Calculated properties

- amorphous SiO$_{2}$ surface at a coverage of 4.1 OH per nm², surface O atom (bonded to Si, and to Si of the adsorbate; 0.4 Å below the adsorbate-free surface's top heavy atom) beside the adsorbed product of the step O-H* + SiH(NMe2)3 → O-SiH(NMe2)2* + HNMe2, surface coverage 0.69 nm⁻²: HSE06 ΔSCF on r2SCAN+rVV10 geometries (remark: its lab check passed, but had no case like this; one small patch, and a learned potential made the glass; the surface is metastable, as it has a lower form; the product may have lower forms) O 1s core ionization energy (relative to the vacuum level of the surface with no adsorbate, calibrated using one experimental peak) 537.99 eV, ΔBE(O 1s) vs. the substrate peak -0.18 eV